DFT results

r2SCAN+rVV10 predicts that yttrium-doped HfO2 in the polar Pca2_1 phase, Y on 6.25% of cation sites with compensating V_O on 1.56% of O sites ((111) film at +3% biaxial strain, one quasi-random Hf30Y2O63 cell) has an average first-shell bond length of O of 2.143 angstrom.